Computed values

Compound	Case	Functional	Remark	Oxygen-17 quadrupolar coupling C_Q [MHz]	Asymmetry ηQ of the quadrupole coupling tensor
amorphous indium zinc oxide with an atomic In:Zn ratio of 1:2	O atom (bonded to 2 In and 2 Zn at 1.99 to 2.24 Å), quenched, defect-free, sample ID 2	DFT (r2SCAN)	such values missed their lab check; a learned potential made the glass	2.44	0.51